First-principles data

At the PBE level, Zn₅FeO₆ (Cm, monoclinic) shows an average of the 4 shortest interatomic distances from the Fe site of 1.994 Å.
According to PBEsol, FeCdSSe (Cm, monoclinic) has an average of the 4 shortest interatomic distances from the Fe site of 2.373 Å.